Calculated properties

polar orthorhombic (Pca21) ZrO2 with Pb on 3.12% of the cation sites and compensating vacancies on 1.56% of the O sites, no applied stress, one quasirandom Zr31PbO63 supercell, single-domain homogeneous reversal by way of the T phase (P4_2/nmc) | PBEsol (remark: not checked against measurements) | switching barrier 43.8 meV per formula unit | energy of the reversed state relative to the start, with the dopants left in place 35.0 meV per formula unit | spontaneous polarization (half the charge switched along c) 48.5 μC/cm²
Sn-doped polar orthorhombic ZrO2 (Pca2₁) with Sn on 25% of cation sites, no applied stress, one quasirandom Zr24Sn8O64 supercell, single-domain homogeneous reversal by way of the T phase (P4_2/nmc) | r²SCAN (remark: not checked against measurements) | switching barrier 39.0 meV per formula unit | energy of the reversed state relative to the start, with the dopants left in place -3.0 meV per formula unit | spontaneous polarization (half the charge switched along c) 28.1 μC/cm²